TaC (Fm-3m), randomly placed Si atoms on Ta sites, 5.8 per 100 lattice sites, or 12% of the Ta sites, atoms at rest, averaged over directions | LDA + Kubo-Greenwood on PBEsol geometries (remark: not checked against measurements) | residual resistivity: 54.0 μΩ cm | residual resistivity per defect concentration: 9.4 μΩ cm per % of sites
Ru2Al3 (I4/mmm, No. 139), O atoms randomly occupying interstitial sites, 6.0 defects per 100 lattice sites, static lattice, directionally averaged | PBEsol + Kubo-Greenwood (remark: not checked against measurements; over 15% unsure, as the sampled cells differ; a cell changed shape, which a film might not allow) | residual resistivity: 85.0 μΩ cm | residual resistivity per defect concentration: 14 μΩ cm per % of sites
WC (P-6m2, No. 187), random vacancies on the W sublattice, 6% of W sites, equivalent to 2.9 per 100 total lattice sites, no thermal vibrations, isotropic average | r2SCAN + Kubo-Greenwood on PBEsol geometries (remark: not checked against measurements) | residual resistivity: 220 μΩ cm | residual resistivity per defect concentration: 75 μΩ cm per % of sites
Al3Hf (I4/mmm), antisite disorder, D022 structure, long-range order parameter 0.00, where 1 is ordered and 0 random, atoms at rest, averaged over directions | r2SCAN + Kubo-Greenwood on PBEsol geometries (remark: not checked against measurements; a cell changed shape, which a film might not allow) | residual resistivity: 121 μΩ cm
W (Im-3m, No. 229), O atoms randomly occupying interstitial sites, 3.0 defects per 100 lattice sites, static lattice, directionally averaged | PBEsol + Kubo-Greenwood (remark: not checked against measurements; spin-orbit coupling, which is left out, would probably raise it) | residual resistivity: 22.7 μΩ cm | residual resistivity per defect concentration: 7.6 μΩ cm per % of sites
AuAl (P21/m, No. 11), random vacancies on the Al sublattice, 12% of Al sites, equivalent to 6.0 per 100 total lattice sites, no thermal vibrations, isotropic average | LDA + Kubo-Greenwood on PBEsol geometries (remark: not checked against measurements; the perfect host distorts too; a cell changed shape, which a film might not allow) | residual resistivity: 42.2 μΩ cm | residual resistivity per defect concentration: 7.0 μΩ cm per % of sites
amorphous W60N15O25, melt-quenched, atoms at rest | LDA + Kubo-Greenwood on PBEsol geometries (remark: the same calculation in r2SCAN missed its lab check on glasses; its elements have begun to separate, so it may depend on the cell's size; a learned potential made the glass) | residual resistivity: 256 μΩ cm
Al3Sc (Pm-3m, No. 221), random vacancies on the Al sublattice, 8% of Al sites, equivalent to 5.8 per 100 total lattice sites, no thermal vibrations, isotropic average | r2SCAN + Kubo-Greenwood on PBEsol geometries (remark: not checked against measurements) | residual resistivity: 68.4 μΩ cm | residual resistivity per defect concentration: 12 μΩ cm per % of sites
WSi2 (I4/mmm, No. 139), W randomly substituted for Si, 9% of Si sites, equivalent to 5.8 per 100 total lattice sites, no thermal vibrations, isotropic average | PBEsol + Kubo-Greenwood (remark: not checked against measurements; the true value may be far higher, owing to localization; the host has few or slow carriers, so it may be off severalfold; spin-orbit coupling, which is left out, would probably raise it) | residual resistivity: 331 μΩ cm | residual resistivity per defect concentration: 57 μΩ cm per % of sites
CoSi2 (Fm-3m, No. 225), random vacancies on the Co sublattice, 9% of Co sites, equivalent to 2.9 per 100 total lattice sites, no thermal vibrations, isotropic average | r2SCAN + Kubo-Greenwood on PBEsol geometries (remark: not checked against measurements) | residual resistivity: 27.4 μΩ cm | residual resistivity per defect concentration: 9.5 μΩ cm per % of sites
TaN (P-6m2, No. 187), random vacancies on the Ta sublattice, 24% of Ta sites, equivalent to 11.8 per 100 total lattice sites, no thermal vibrations, isotropic average | LDA + Kubo-Greenwood on PBEsol geometries (remark: not checked against measurements; unreliable and perhaps mostly an artifact, as the method gives even the perfect crystal a sizable resistivity; the host has few or slow carriers, so it may be off severalfold; a cell changed shape, which a film might not allow) | residual resistivity: 489 μΩ cm | residual resistivity per defect concentration: 42 μΩ cm per % of sites
Ta (Im-3m, No. 229), H atoms randomly occupying interstitial sites, 6.0 defects per 100 lattice sites, static lattice, directionally averaged | LDA + Kubo-Greenwood on PBEsol geometries (remark: not checked against measurements) | residual resistivity: 4.3 μΩ cm | residual resistivity per defect concentration: 0.72 μΩ cm per % of sites